Computed values

crystal  space group  system  functional  density of states within about 0.4 eV of the Fermi level [states/eV per atom]
yttrium hafnium zirconium nitride YHf2Zr3N6  C2/m, no. 12  -  r²SCAN  0.293
lanthanum rhodium silicide La2RhSi3  P6/mmm, no. 191  Si-site Ge (Ge(Si)), 1-in-12 replacement  DFT-LDA  0.485
W5Si3  C2/c  Re substituting for W (6-fold site), 1 in 20  HISS  0.463
PdNi4In intermetallic  F-43m, no. 216  -  r²SCAN  1.053
hafnium molybdenum arsenide HfMoAs  P31m, no. 157  As-site Ge (Ge(As)) (9-fold site), 1-in-9 replacement  HSE12s  0.415
platinum  I4/mmm, no. 139  -  GGA-PBEsol  1.488
Mo3B2  P4/mbm  Ge substituting for Mo (6-fold site), 16.7% Ge  WC  0.487
LaPt2Zn2 intermetallic  I4/mmm, no. 139  -  HSE  0.367
ordered Mg0.5Zn0.5Ni2  F-43m, no. 216  Zn-site In (In(Zn)), 1-in-4 replacement  r²SCAN  0.932
Te3As4  C2/m, no. 12  neutral As vacancy defect (Vac(As)) (site 3 of 4), cell size N_atoms = 42  PBEsol+D3  0.294
Ni2AgIn intermetallic  P-6m2, no. 187  -  HSE  0.469
Ta6Ru7  R-3m  -  HSE  0.914